Calculated properties

PBE0-D3(BJ) gives the gas-phase reaction ZnEt2(C2H4) → ZnEt2 + C2H4 (remark: a ligand is only loosely held) a Zn-C bond length to the leaving ligand in the reactant of 3.172 Å, a sum of Wiberg-Mayer bond orders to the leaving ligand of 0.00, a q_Bader(leaving ligand) in the reactant of 0.02 e and an electronic bond dissociation energy without fragment relaxation of 19 kJ mol⁻¹.
PBE0-D3(BJ) predicts that the gas-phase reaction ZnMe(acac) → Zn(acac) + Me (acac: acetylacetonato) has a Zn-C bond length to the leaving ligand in the reactant of 1.929 Å, a sum of Wiberg-Mayer bond orders to the leaving ligand of 0.66, a relaxed stretching force constant of the bond being broken of 228 N/m, a q_Bader(leaving ligand) in the reactant of -0.38 e and an electronic bond dissociation energy without fragment relaxation of 350 kJ mol⁻¹.
PBE0-D3(BJ) predicts that the gas-phase reaction ZnMe(NEt2) → Zn(NEt2) + Me has a Zn-C bond length to the leaving ligand in the reactant of 1.912 Å, a sum of Wiberg-Mayer bond orders to the leaving ligand of 0.63, a relaxed stretching force constant of the bond being broken of 241 N/m, a q_Bader(leaving ligand) in the reactant of -0.37 e and an electronic bond dissociation energy without fragment relaxation of 362 kJ mol⁻¹.
PBE0-D3(BJ) predicts that the gas-phase reaction ZnMe(iBu) → ZnMe + iBu has a Zn-C bond length to the leaving ligand in the reactant of 1.944 Å, a sum of Wiberg-Mayer bond orders to the leaving ligand of 0.54, a relaxed stretching force constant of the bond being broken of 213 N/m, a q_Bader(leaving ligand) in the reactant of -0.39 e and an electronic bond dissociation energy without fragment relaxation of 329 kJ mol⁻¹.
PBE0-D3(BJ) gives the gas-phase reaction Zn(vinyl)2 → Zn(vinyl) + vinyl a Zn-C bond length to the leaving ligand in the reactant of 1.910 Å, a sum of Wiberg-Mayer bond orders to the leaving ligand of 0.53, a relaxed stretching force constant of the bond being broken of 245 N/m, a q_Bader(leaving ligand) in the reactant of -0.43 e and an electronic bond dissociation energy without fragment relaxation of 369 kJ mol⁻¹.
PBE0-D3(BJ) predicts that the gas-phase reaction Zn(vinyl)Cl → ZnCl + vinyl has a Zn-C bond length to the leaving ligand in the reactant of 1.896 Å, a sum of Wiberg-Mayer bond orders to the leaving ligand of 0.62, a relaxed stretching force constant of the bond being broken of 257 N/m, a q_Bader(leaving ligand) in the reactant of -0.35 e and an electronic bond dissociation energy without fragment relaxation of 360 kJ mol⁻¹.
PBE0-D3(BJ) gives the gas-phase reaction ZnMeEt → ZnMe + Et a Zn-C bond length to the leaving ligand in the reactant of 1.939 Å, a sum of Wiberg-Mayer bond orders to the leaving ligand of 0.55, a relaxed stretching force constant of the bond being broken of 219 N/m, a q_Bader(leaving ligand) in the reactant of -0.40 e and an electronic bond dissociation energy without fragment relaxation of 322 kJ mol⁻¹.
PBE0-D3(BJ) gives the gas-phase reaction ZnMe(iPr) → ZnMe + iPr a Zn-C bond length to the leaving ligand in the reactant of 1.952 Å, a sum of Wiberg-Mayer bond orders to the leaving ligand of 0.53, a relaxed stretching force constant of the bond being broken of 209 N/m, a q_Bader(leaving ligand) in the reactant of -0.39 e and an electronic bond dissociation energy without fragment relaxation of 300 kJ mol⁻¹.
PBE0-D3(BJ) predicts that the gas-phase reaction ZnH(vinyl) → ZnH + vinyl has a Zn-C bond length to the leaving ligand in the reactant of 1.914 Å, a sum of Wiberg-Mayer bond orders to the leaving ligand of 0.48, a relaxed stretching force constant of the bond being broken of 244 N/m, a q_Bader(leaving ligand) in the reactant of -0.43 e and an electronic bond dissociation energy without fragment relaxation of 365 kJ mol⁻¹.
PBE0-D3(BJ) predicts that the gas-phase reaction ZnMe(OEt) → Zn(OEt) + Me has a Zn-C bond length to the leaving ligand in the reactant of 1.904 Å, a sum of Wiberg-Mayer bond orders to the leaving ligand of 0.67, a relaxed stretching force constant of the bond being broken of 246 N/m, a q_Bader(leaving ligand) in the reactant of -0.34 e and an electronic bond dissociation energy without fragment relaxation of 356 kJ mol⁻¹.